According to revPBE, ZrN (P63/mmc) (remark: doubtful) has a mean Fermi velocity of 4.665 10⁵ m/s.